Simulation summary

At the optB88-vdW//rev-vdW-DF2 level, AlH2F adsorbed on Ir(111) (remark: the same calculation in rev-vdW-DF2 missed its lab check; a bond is so stretched that an adsorbate may be little more than its pieces) shows an adsorption energy ΔE_ads (exothermic negative) of -3.88 eV and a ΔEf (vs. Al(s), HF(g), H₂(g)) of -4.55 eV.
At the harmonic transition-state theory on r2SCAN+rVV10//rev-vdW-DF2 level, the reaction SiC* → C* + Si* on Si-terminated TaSi2(10-12) (remark: the same calculation in rev-vdW-DF2 missed its lab check on barriers; the surface itself rearranges; the saddle has no imaginary mode on a rigid slab) shows a log10(k_rev/s⁻¹) at 300 °C, per site at unit coverages of 10.1.
According to rev-vdW-DF2, a substitutional copper impurity on a host site 2.3 Å below the stepped (10-15) face of ruthenium (remark: this method missed its lab check on pure metals) has a substitution energy E_sub (Cu on the Ru site, elemental solid reference states) of 0.74 eV and a ΔE_seg (this site minus the equivalent site at 3.9 Å depth) of -0.10 eV.
At the RPBE on rescaled r2SCAN geometries level, F trapped at a vacancy of Al in CoAl (cobalt aluminide) (Pm-3m) (F coordination: 4 Al + 1 Co, one Co shifted from Co site to Al site, includes vacancy creation, reference states: gaseous F₂ for F, pure element for removed Al) (remark: not checked against measurements; run without spin, though r2SCAN would give the crystal moments; run without spin, though it lies lower with spin) shows a solution energy without ZPE correction of 1.90 eV and a zero-point-corrected dissolution energy (zero-point term from r²SCAN) of 1.91 eV.
At the r2SCAN-D4//ωB97X-D3(BJ) level, the gas-phase DEA pathway of SnCl₂(OH)₂ with SnCl₂(OH)⁻ as the ionic fragment and OH as the neutral fragment (remark: not checked against measurements) shows a thermochemical threshold at 0 K of -0.20 eV.
At the PBEsol on rescaled r2SCAN geometries level, a free-standing 0.62 nm thick (111) film of Cu (Fm-3m) (3 atomic layers, with 9 O atoms/nm² adsorbed in an ordered layer on the top face) (remark: functionals differ widely on its moments) shows a Fermi-level DOS normalized per conductor atom of 0.741 states/(eV atom).
At the GGA-PBEsol level, Ce-substituted Hf₀.₅Zr₀.₅O₂ (monoclinic, P21/c) with a Ce cation fraction of 6.25% (polar-phase (001) in-plane lattice, ε∥ = +1%, this phase in its lowest-energy epitaxial orientation, single quasirandom Hf₁₅Zr₁₅Ce₂O₆₄ supercell) (remark: not checked against measurements) shows an energy relative to the polar o-phase (Pca2_1) film of -40.9 meV per formula unit.
At the LDA level, ZB AlN containing 41.7% yttrium (cation basis) (fully relaxed Al₂₈Y₂₀N₄₈ supercell, one special quasi-random structure) (remark: not checked against measurements) shows an a-axis length of 4.675 Å.
At the transition-state theory on r2SCAN+rVV10 level, the reaction [C6H6N]* + HfCl4 → Cl* + [C6H6N]HfCl3 at a full inhibitor layer of aniline (bound by aniline + OH* → C6H6N* + H2O; 4.2 per nm²) on amorphous HfO₂ with 6.7×10¹⁴ OH/cm² (surface cell area 1.19 nm², p = 10 Pa) (remark: not checked against measurements; from a constrained structure, not a true saddle; one patch of a glass that a learned potential made; with estimated vibrations) shows a log10 A (s⁻¹), reaction from the adsorbed state, 250 °C of 13.1 and a common logarithm of the forward reaction rate coefficient (per second, from the adsorbed state) at 250 °C of 1.3.
At the ωB97X-D3(BJ) level, gaseous IrCp(C2H4)⁻ (doublet, anion of: (cyclopentadienyl)(ethylene)iridium) shows a zero-point vibrational energy (ZPVE) of 3.670 eV.
According to transition-state theory on HSE06-D3(BJ)//r2SCAN+rVV10, tricarbonyl(trimethylenemethane)ruthenium adsorbed on a full inhibitor layer of butylamine (bound by BuNH2 → C4H11N*; 1.7 per nm²) on amorphous Si₃N₄ surface with 4.3 NH₂ nm⁻² and 4.3 NH nm⁻² (surface cell area 1.16 nm², p = 10 Pa) (remark: not checked against measurements; one patch of a glass that a learned potential made; the reference layer relaxed to a lower form; the slab has a lower form; with estimated vibrations) has a log10(equilibrium coverage) of the molecularly adsorbed species at 250 °C, as a fraction of sites and with reactions neglected of -6.9.
At the rev-vdW-DF2 level, CH₂CCH* → CHCCH* + H* on Mo(110) (remark: this method missed its lab check) shows a reaction barrier measured from the adsorbed reactant of 0.69 eV.